Simulation summary

PBEsol gives Hf4TiSSe9 (P3m1) (remark: doubtful: it includes the strain energy of another functional's geometry) a formation energy of -1.31 eV per atom.

r2SCAN gives LaLuCu2Ni2 (P-3m1) a formation energy of -0.27 eV per atom.

PET-OMAD-S (machine-learned potential) predicts that Zr2TiC2 (P4/mbm) has a formation energy of -0.54 eV per atom.

RPA@r2SCAN gives silver phosphate (Ag3PO4) (P-43m) a formation energy of -1.16 eV per atom. Experiment gives Ag3PO4 (cubic, P-43n) a formation enthalpy of -1.28 eV/atom (298 K).